Computed values

ZnSiN2 [R-3m]
functional: PBE
calculated band gap: 2.17 eV

zinc metasilicate [No. 12], (001)-oriented surface, 11.0 Å film
functional: PBE
calculated band gap: 2.93 eV